Computed values

compound, space group, case, theory, calculated smallest direct gap [eV]
ZnAu2GeTe2Se2, P1, -, LDA, 0.770
GaIn2P3, I-4m2, under an applied pressure of 4 GPa, PBEsol0, 2.460
Bi3Mg4Cs, P4/mmm, -, r²SCAN, 1.239
ZnGaAsS, R3m, +1.5% biaxial strain in the (0001) plane, DD-RSH-CAM, 1.986